Simulation summary

Task: estimate the HSE result for Ga2ScInO6 in R3 (-3% biaxial strain in the (0001) plane).
Answer: computed minimum direct energy gap 4.830 eV